DFT results

Task: estimate the r²SCAN result for zinc monosulfide (P6_3mc) (wurtzite, uniaxial tension along [10-10], all other stress components relaxed).
Answer: interatomic distance of the most elongated Zn-S neighbor pair at 0% strain in tension 2.335 Å, interatomic distance of the most elongated Zn-S neighbor pair at 1% strain in tension 2.343 Å, interatomic distance of the most elongated Zn-S neighbor pair at 2.5% strain in tension 2.355 Å, interatomic distance of the most elongated Zn-S neighbor pair at 5% strain in tension 2.378 Å, interatomic distance of the most elongated Zn-S neighbor pair at 7.5% strain in tension 2.408 Å and interatomic distance of the most elongated Zn-S neighbor pair at 10% strain in tension 2.445 Å